Cu Σ5 (001) twist GB (fcc) with Bi, areal solute density 1/0.64 nm⁻²
functional: DFT-r2SCAN
remark: not checked against measurements
solute energy at the most stable free-surface site on either side of the fracture, relative to substitutional solution in bulk Cu (negative = segregates): -2.92 eV